Computed values

substrate-free HfO2 film with a thickness of 6 cation layers, cut parallel to the (011) plane of the polar Pca21 crystal, polar c axis, 1 O²⁻ moved from the negative face to the positive face per 1×2 surface supercell of 74 Å² | r2SCAN+rVV10 (remark: not checked against measurements; the k-mesh can miss a band edge) | EA (bulk band edge, positive polar face): 1.29 eV | electron affinity of the P− face measured from the bulk E_C: 1.95 eV
substrate-free ZrO2 film with a thickness of 6 cation layers, cut parallel to the (100) plane of the polar Pca21 crystal, polar c axis, coverage of 2 NH3 per 26 Å² on each face | HSE06 on r2SCAN+rVV10 geometries (remark: not checked against measurements; sensitive to the arrangement of H; the k-mesh can miss a band edge) | depth of the bulk conduction band minimum below the mean vacuum level of the two faces: -0.52 eV
freestanding (-111)-oriented monoclinic Hf0.5Zr0.5O2 (P21/c) thin film with a thickness of 5 cation layers, alternate-plane Hf/Zr ordering, with in-plane lattice relaxation, areas of the bulk-truncated slab, bare surfaces | one-shot HSE06 on r2SCAN+rVV10 orbitals and geometries (remark: not checked against measurements; the k-mesh can miss a band edge) | depth of the bulk conduction band minimum below the mean vacuum level of the two faces: 2.50 eV
unsupported ultrathin film of rutile-phase TiO2 (P42/mnm) consisting of 6 cation planes parallel to (101), nothing adsorbed on either face | one-shot HSE06 on r2SCAN+rVV10 orbitals and geometries (remark: not checked against measurements; one-shot gaps come out too wide in this compound; the k-mesh can miss a band edge) | χ (mean of both faces): 3.67 eV | calculated VBM–CBM gap (counting any surface states): 4.0 eV
a free-standing (001) film of 6 cation layers cut from β (C2/m) Ga2O3, indexed on a 12.2 × 3.0 × 5.8 Å cell, 2×1 cell, with 2 × (O replaced by NH) on each face per 37 Å² cell | one-shot HSE06 on r2SCAN+rVV10 orbitals and geometries (remark: not checked against measurements; sensitive to the arrangement of H; the k-mesh can miss a band edge) | depth of the bulk conduction band minimum below the mean vacuum level of the two faces: 4.08 eV